Simulation summary

At the PBEsol on HSE06 geometries level, a pair made of Al-site Ge and a N vacancy in AlN (charge +1, spin 1/2, about Cs symmetry, nucleus: Al with 3 N at 1.86 to 1.89 Å, 3.11 Å from the atom with the most spin, mean of 2 alike) (remark: the isotropic part lacks core polarization) shows an a_iso(²⁷Al) of 113 MHz and an axial part b of the aluminum-27 hyperfine interaction (A∥ = A_iso + 2b) of 9.29 MHz.
At the DD-PBE0 on HSE06 geometries level, Al-site Re in corundum (Al2O3) (charge +2, spin 1, about C1 symmetry, nucleus: Al with 6 O at 1.84 to 1.96 Å, 3.33 Å from the atom with the most spin, the lower in axial coupling's size of 2 such) (remark: the isotropic part lacks core polarization) shows an a_iso(²⁷Al) of 6.57 MHz and an axial part b of the aluminum-27 hyperfine interaction (A∥ = A_iso + 2b) of 0.99 MHz.